Simulation summary

crystal; space group; system; theory; result
InAl3N2As2; Cm; at 3 GPa; PBEsol; density of states within about 0.2 eV of the Fermi level 0.075 states/eV per atom
LaAuSbBi; No. 25; -3% uniaxial deformation along [001], cell otherwise fixed; PBEsol; "density of states within about 0.2 eV of the Fermi level 0.358 states/eV per atom; energy relative to the unstrained cell 6.972 meV/atom; uniaxial stress, positive in tension -2.909 GPa"